Computed values

Crystal, System, Theory, Remark, Result
gas-phase reaction PH2(OEt) → PH2(OH) + C2H4, -, CCSD(T)//PBE0-D3(BJ), not checked against measurements, one-step activation enthalpy at 298 K 265.6 kJ/mol
gas-phase reaction MoO2I2 + H2 → MoO2HI + HI, -, CCSD(T)//ωB97M-V, not checked against measurements, "enthalpy of activation at 298 K (one step, relative to separated reactants) 148.6 kJ/mol"
gas-phase reaction CoCp(CO) + Si(NH2)(OSiH3)3 → CoH(NHSi(OSiH3)3)Cp(CO), second reactant: a molecular model of an amino group on oxide; surface modeled: silicon oxynitride, r²SCAN-D4//ωB97X-D3(BJ), not checked against measurements, enthalpy barrier at 298 K with respect to the free reactants on the singlet potential energy surface 22.5 kJ/mol
gas-phase reaction ZnCl(NiPr2) → ZnHCl + iPrN=CMe2, -, r²SCAN-D4//PBE0-D3(BJ), not checked against measurements, one-step activation enthalpy at 298 K 153.6 kJ/mol
the gas-phase reaction SiH(CH3)3 → Si(CH3)2 + CH4, -, CCSD(T)//PBE0-D3(BJ), the same calculation in ωB97M-V missed its lab check on main-group barriers, "ΔH‡(298 K), single step 314.8 kJ/mol"
gas-phase reaction TiEt(NMe2)3 → TiH(NMe2)3 + C2H4, -, r²SCAN-D4//PBE0-D3(BJ), not checked against measurements, one-step activation enthalpy at 298 K 152.3 kJ/mol
gas-phase protolysis Rh(CH2CHCH2)3 + HN(CH3)2 → Rh(CH2CHCH2)2(N(CH3)2) + CH3CHCH2, -, PBE0-D3(BJ)//ωB97X-D3(BJ), the same calculation in ωB97M-V missed its lab check on activation energies; the saddle lies below the separated products, enthalpy barrier at 298 K with respect to the free reactants on the singlet potential energy surface 63.8 kJ/mol
gas-phase reaction Rh(thd)(cod) + H2 → RhH(cod) + Hthd, "cod: 1,5-cyclooctadiene, thd: 2,2,6,6-tetramethyl-3,5-heptanedionato", PBE0-D3(BJ), not checked against measurements; the saddle lies below the separated products; oxidative addition wasn't searched, "enthalpy of activation at 298 K (one step, relative to separated reactants) 99.0 kJ/mol; Eyring activation entropy of one step at 298 K and 1 bar, with separated reactants as reference -108 J/(mol K)"
gas-phase abstraction TiCpCl3 + SiH3 → TiCpCl2 + SiH3Cl, -, PW6B95-D3(BJ)//ωB97X-D3(BJ), the same calculation in ωB97M-V missed its lab check on activation energies, activation enthalpy at 298 K relative to the separated reactants on the doublet surface -9.7 kJ/mol
gas-phase reaction In(NEt2)3 → In(NHEt)(NEt2)2 + C2H4, -, CCSD(T)//PBE0-D3(BJ), not checked against measurements, one-step activation enthalpy at 298 K 252.3 kJ/mol
"CuCl + HCl → CuHCl₂ (gas phase, oxidative addition)", -, ωB97M-V//ωB97X-D3(BJ), this method missed its lab check on activation energies, activation enthalpy at 298 K relative to the separated reactants on the triplet surface 251.6 kJ/mol
gas-phase reaction SiMe2(NMe2)2 → SiHMe2(NMe2) + MeN=CH2, -, ωB97M(2)//PBE0-D3(BJ), not checked against measurements, one-step activation enthalpy at 298 K 330.3 kJ/mol
formation of Zn(CH₂)(CH₃) and CH₄ from Zn(CH₃)₂ and CH₃ via gas-phase abstraction, -, r²SCAN-D4//ωB97X-D3(BJ), the same calculation in ωB97M-V missed its lab check on activation energies, activation enthalpy at 298 K relative to the separated reactants on the doublet surface 36.7 kJ/mol
gas-phase reaction HfEt4 + H2S → HfEt3(SH) + C2H6, -, ωB97M(2)//PBE0-D3(BJ), not checked against measurements; the barrier from the reactants' complex may be much higher, "enthalpy of activation at 298 K (one step, relative to separated reactants) 8.3 kJ/mol"
the gas-phase protolysis SiH2Cl2 + HN(CH3)2 → SiH2ClN(CH3)2 + HCl, -, ωB97M-V//ωB97X-D3(BJ), this method missed its lab check on activation energies; the saddle lies below the separated products, enthalpy barrier at 298 K with respect to the free reactants on the singlet potential energy surface 2.3 kJ/mol
"Co(CH₂CHCH₂)(CO)₂ + HCl → CoH(CH₂CHCH₂)Cl(CO)₂ (gas phase, oxidative addition)", -, PBE0-D3(BJ)//ωB97X-D3(BJ), the same calculation in ωB97M-V missed its lab check on activation energies, enthalpy barrier at 298 K with respect to the free reactants on the singlet potential energy surface 33.2 kJ/mol